First-principles data

PET-MAD-S 1.6 (machine-learned potential) predicts that Cd₃Mg₅Se₈ (space group P222, orthorhombic) has a ΔE_f of -1.2 eV atom⁻¹.
PBE gives TiHf₂ZrSe₈ (space group C222, orthorhombic) a ΔE_f of -1.1 eV atom⁻¹.
PBE+U gives Ca2Mn2SiO7 (space group P21) a ΔE_f of -2.8 eV atom⁻¹.
PBE predicts that Al₂CuPt₂ (space group P3m1, trigonal) (remark: doubtful: it includes the strain energy of another functional's geometry) has a ΔE_f of -0.6 eV atom⁻¹.
PET-OMAD-S (machine-learned potential) gives LuAlSn (space group Imma) a ΔE_f of -0.4 eV atom⁻¹.
PET-OMAD-S (machine-learned potential) predicts that In₂Sc₃BN₆ (space group P3m1, trigonal) has a ΔE_f of -0.7 eV atom⁻¹.
PBEsol gives Ga₄P₃As (space group Pm, monoclinic) a ΔE_f of -0.4 eV atom⁻¹.
PET-OMAD-S (machine-learned potential) gives GeMgSeTe (space group P4/mmm, tetragonal) a ΔE_f of -0.6 eV atom⁻¹.
LDA predicts that Co₃Ru₄ (space group R-3m, rhombohedral) (remark: doubtful: it includes the strain energy of another functional's geometry) has a ΔE_f of 0.2 eV atom⁻¹.
PBEsol predicts that WMoSrBaO₈ (space group I-4, tetragonal) has a ΔE_f of -2.6 eV atom⁻¹.
PET-OMAD-S (machine-learned potential) gives Pb4C3Ge (space group Cm) a ΔE_f of 0.8 eV atom⁻¹.
SevenNet-l3i5 (machine-learned potential) gives HgMg₃F₈ (space group C2/m, monoclinic) a ΔE_f of -3.0 eV atom⁻¹.
PBEsol gives Si2GeSn (space group R3m) a ΔE_f of 0.1 eV atom⁻¹.
vdW-DF predicts that Mn₂BiSbO₆ (space group Cm, monoclinic) has a ΔE_f of -1.6 eV atom⁻¹.
PBEsol predicts that ZnCaAsI (space group Pmm2, orthorhombic) has a ΔE_f of -0.7 eV atom⁻¹.
PBE gives L12 Ni₃Ge (space group Pm-3m, cubic) a ΔE_f of -0.3 eV atom⁻¹. In experiments on it, the formation enthalpy is -117 kJ/mol, or -0.303 eV/atom.